DFT results

KAlF4 (P4/mbm) by r²SCAN+rVV10 => mass per unit volume 3.09 g/cm^3, decomposition energy ΔE_d (compound minus competing phases) -2 meV/atom, cohesion energy 5.06 eV atom⁻¹
AgS (No. 61) by HSE06 => calculated VBM–CBM gap 1.73 eV
Y2RuIr3 (No. 166), (10-11) face by r2SCAN => WF 3.12 eV
Li3CoN2 (No. 72) by r2SCAN => ΔE_f -0.40 eV atom⁻¹
CaSnN2 (No. 166), (10-14) face by r²SCAN+rVV10 => surface energy γ 1.13 J/m²
Al32O45 (No. 155) by r2SCAN => calculated VBM–CBM gap 0.00 eV
CaCdW2O8 (No. 82), (001) face by r2SCAN => surface energy γ 0.57 J/m²
GaAl3Ge4As4O24 (No. 25) by r²SCAN+rVV10 => energy separation to the next conduction band at the CBM 1.61 eV, minimum splitting between the top two valence bands near the VBM 0.50 eV, minimum eigenvalue of the hole effective-mass tensor 1.25 m₀, effective hole mass m_h* along the direction of largest mass 1.88 m₀, absolute VBM offset between spin channels 0.00 eV, VB1–VB2 splitting at the VBM 0.79 eV